DFT results

1. Si₃N₄, primary knock-on nitrogen atom, β-Si₃N₄ type, primary knock-on atom on a 3-fold axis with 3 bonds to Si, simulation cell of 182 atoms at 0 K, initial velocity along [0.03 -0.27 0.24 1], at 41° to the vector to a bonded neighbour, aimed 0.9 Å off the N atom 2.7 Å ahead: r²SCAN molecular dynamics (remark: not checked against measurements) total formation energy of the relaxed defects left by a recoil of 17.2 eV 8.59 eV
2. SiO2, recoiling O atom, α-quartz structure, bonded to 2 Si, 180-atom cell at 0 K, kicked about 3° off the line of one of its bonds, away from that neighbour, 43° from pointing at a bonded neighbour, 109° from the c axis, on a line that passes 1.1 Å from the Si atom 1.2 Å ahead, one trajectory after a recoil of 18.8 eV: RPBE on r²SCAN geometries (remark: not checked against measurements) excess energy of the relaxed damaged cell over the undamaged cell 8.14 eV
3. GaAs [#216], primary knock-on arsenic atom, struck atom bonded to 4 Ga, 15.7 eV transferred, single event, 144 atoms per cell, 0 K, initial momentum along [0.17 -1 0.01], 48° off the direction to a bonded atom, Ga lying 4.4 Å downrange at a lateral offset of 1.6 Å: HSE06 on r²SCAN geometries (remark: not checked against measurements) excess energy of the relaxed damaged cell over the undamaged cell 7.39 eV
4. SiC [#186], primary knock-on carbon atom, 4H polytype, on one of the polytype's inequivalent sites, bonded to 4 Si, 192-atom cell at 0 K, kicked about 3° off [11-20], 36° from pointing at a bonded neighbour, on a line that passes 0.2 Å from the C atom 3.1 Å ahead: r²SCAN molecular dynamics (remark: not checked against measurements) total formation energy of the relaxed defects left by a recoil of 20.6 eV 10.43 eV
5. Ge [#227], primary knock-on germanium atom, coordination 4 Ge, 144-atom box, 0 K, recoil angle ≈3° to [1̄1̄1̄] and 69° to a PKA-to-neighbor bond vector, impact parameter b = 2.1 Å for Ge 4.2 Å ahead: r²SCAN molecular dynamics (remark: not checked against measurements) total formation energy of the relaxed defects left by a recoil of 9.95 eV 6.01 eV
6. AlN [P63mc], recoiling N atom, wurtzite structure, bonded to 4 Al, 192-atom cell at 0 K, kicked about 3° off the line of one of its bonds, away from that neighbour, 68° from pointing at a bonded neighbour, 106° from the c axis, on a line that passes 1.4 Å from the N atom 4.1 Å ahead, one trajectory after a recoil of 22.6 eV: PBEsol on r²SCAN geometries (remark: not checked against measurements) excess energy of the relaxed damaged cell over the undamaged cell 8.95 eV
7. C [#227], primary knock-on carbon atom, struck atom bonded to 4 C, 27.1 eV transferred, single event, 184 atoms per cell, 0 K, initial momentum along [-0.04 -0.73 1], 35° off the direction to a bonded atom, C lying 2.5 Å downrange at a lateral offset of 0.4 Å: PBEsol on r²SCAN geometries (remark: not checked against measurements) excess energy of the relaxed damaged cell over the undamaged cell 7.02 eV
8. WS2, recoiling S atom, 2H polytype, bonded to 3 W, 150-atom cell at 0 K, at r2SCAN+rVV10's lattice, kicked about 3° off the line of one of its bonds, away from that neighbour, 98° from pointing at a bonded neighbour, 133° from the c axis, on a line that passes 0.3 Å from the S atom 4.8 Å ahead, one trajectory after a recoil of 9.95 eV: PBEsol on r²SCAN geometries (remark: not checked against measurements) excess energy of the relaxed damaged cell over the undamaged cell 6.07 eV
9. HfO₂, primary knock-on oxygen atom, monoclinic baddeleyite structure, axes a < b < c, β = 99°, bonded to 4 Hf, 192-atom cell at 0 K, kicked about 3° off the line of one of its bonds, towards that neighbour, 3° from pointing at a bonded neighbour, 53° from the c axis, on a line that passes 0.1 Å from the Hf atom 2.1 Å ahead: r²SCAN molecular dynamics (remark: not checked against measurements) total formation energy of the relaxed defects left by a recoil of 35.7 eV 4.92 eV
10. Al₂O₃, primary knock-on oxygen atom, corundum lattice, 190-atom box at 0 K, 42.8 eV transferred to an atom with 4 bonds to Al, knock-on direction roughly 3° from [112̄0], 24° from heading straight at a bonded atom, O atom 4.8 Å ahead lying 0.2 Å off the initial line of flight, single simulation: RPBE on r²SCAN geometries (remark: not checked against measurements) excess energy of the relaxed damaged cell over the undamaged cell 11.25 eV
11. MgO [#225], primary knock-on oxygen atom, struck atom bonded to 6 Mg, 35.7 eV transferred, single event, 184 atoms per cell, 0 K, initial momentum along [0.59 -0.85 -1], 46° off the direction to a bonded atom, Mg lying 3.5 Å downrange at a lateral offset of 0.8 Å: HSE06 on r²SCAN geometries (remark: not checked against measurements) excess energy of the relaxed damaged cell over the undamaged cell 9.67 eV
12. ordered Si₀.₅Ge₀.₅ [#216], primary knock-on germanium atom, 24.8 eV PKA bonded to 4 Si, 144-atom supercell, 0 K, recoil along [0.75 0.4 1], 54° from the direction to a bonded neighbor, impact parameter 1.3 Å relative to the Ge atom 3.7 Å ahead, single trajectory: RPBE on r²SCAN geometries (remark: not checked against measurements; may depend on the cell's size, as an interstitial ended nearer an image of its vacancy) excess energy of the relaxed damaged cell over the undamaged cell 5.30 eV